When NbPd₆Sb (niobium palladium antimonide) (P4/mmm, no. 123) is calculated with r2SCAN meta-GGA, the bulk resistivity times mean free path along the axis where the product is largest is 17.0 ×10⁻¹⁶ Ω m².
When Sc₃Al₅ intermetallic (Cmcm, no. 63) is calculated with r2SCAN meta-GGA, the bulk resistivity times mean free path along the axis where the product is largest is 20.5 ×10⁻¹⁶ Ω m².
When Zr4ZnC2S (P-6m2) is calculated with r2SCAN meta-GGA, the bulk resistivity times mean free path along the axis where the product is largest is 44.7 ×10⁻¹⁶ Ω m².
When TiPtP (titanium platinum phosphide) (P-62m, no. 189) is calculated with r2SCAN meta-GGA, the bulk resistivity times mean free path along the axis where the product is largest is 20.6 ×10⁻¹⁶ Ω m² and the spin polarization P of the electric current is -3 %.
We ran r2SCAN meta-GGA on MnPt₁₂Sn₃ intermetallic (P4/mmm, no. 123) and found that its bulk resistivity times mean free path along the axis where the product is largest is 54.8 ×10⁻¹⁶ Ω m² and its spin polarization P of the electric current is 22 %.
When Mn6Sn2CN (P4/mmm) is calculated with r2SCAN meta-GGA, the bulk resistivity times mean free path along the axis where the product is largest is 20.5 ×10⁻¹⁶ Ω m².
When Ni₂InSn intermetallic (Pmmn, no. 59) is calculated with r2SCAN meta-GGA, the bulk resistivity times mean free path along the axis where the product is largest is 14.4 ×10⁻¹⁶ Ω m².
When BaW₂P₂ (barium tungsten phosphide) (I4/mmm, no. 139) is calculated with r2SCAN meta-GGA, the bulk resistivity times mean free path along the axis where the product is largest is 120 ×10⁻¹⁶ Ω m².